Computed values

Task: estimate the r2SCAN+rVV10 result for freestanding 1T-HfS₂ monolayer with one Hf adatom (remark: depends on the cell's size; not checked against measurements).
Answer: formation energy when neutral (from hcp Hf) 1.65 eV, formation energy when neutral (Hf-rich) 1.65 eV and formation energy when neutral (S-rich) 6.86 eV

Q: What does rev-vdW-DF2 give for Y substitution at W paired with a neighbouring H adatom, free-standing 2D 2H-WS₂ (remark: the same atoms are lower as another defect; not checked against measurements)?
A: The formation energy when neutral (from hcp Y, H2 gas and bcc W) is 1.14 eV.